Computed values

| Compound | Case | Functional | Remark | Result |
|---|---|---|---|---|
| initially clean asymmetric-dimer Si(100)-p(2×2) with HCl added to a coverage of 6.8 × 10¹⁴ cm⁻² | recoil ejection of SiCl3 from the surface, kick along the outward normal to the group SiCl3 as a whole, which has 1 Si-Si bond to the surface and whose Si lies 1.03 Å below the highest atom, 1.18 nm² cell at 0 K | DFT (r2SCAN) | Bader's method divides the host's own bonds unreliably | net Bader charge of the kicked silicon atom prior to recoil 1.89 e; mean Bader charge on the bonded Si neighbors before the kick 0.79 e |
| gas-phase electron-impact dissociative ionization Pt(OAc) + e⁻ → OAc⁺ (rearranged) + Pt + 2e⁻ | - | ωB97M-V//ωB97X-D3(BJ) | not checked against measurements; a ground state's spin is unsure | 0 K thermochemical threshold energy 10.68 eV |